compound  symmetry  method  energy of mixing from BaSn2 and SrSn2 in the Pnma structure [meV/atom]
ordered Ba0.75Sr0.25Sn2  #31  HSE06  -5.740